| crystal | case | theory | remark | log10 of the site-normalized net reaction rate in s⁻¹ at 150 °C, with competing channels neglected | log10 of the site-normalized net reaction rate in s⁻¹ at 250 °C, with competing channels neglected | log10 of the site-normalized net reaction rate in s⁻¹ at 350 °C, with competing channels neglected |
|---|---|---|---|---|---|---|
| OH-terminated amorphous SiO2 (4.1 OH nm⁻²) | reaction [C2H3O2]* + Hf(NO3)4 → NO3* + [C2H3O2]Hf(NO3)3 at a full inhibitor layer of acetic acid (bound by AcOH + OH* → C2H3O2* + H2O; 3.4 per nm²), supercell area 1.45 nm², p_gas = 10 Pa | transition-state theory on rev-vdW-DF2//r2SCAN+rVV10 | not checked against measurements; an unconfirmed saddle; one patch of a glass that a learned potential made; the slab has a lower form; with estimated vibrations | -11.5 | -10.0 | -9.0 |